Computed values

Compound & System & Functional & Remark & ΔE$_{seg}$ (bulk Cu substitutional reference, negative = exothermic segregation) [eV] \\
\hline
Ag at the Σ5 (001) twist grain boundary in fcc Cu & replacing the most tightly squeezed copper atom, one solute atom for every 0.64 nm² & r2SCAN & this method missed its lab check & 0.01 \\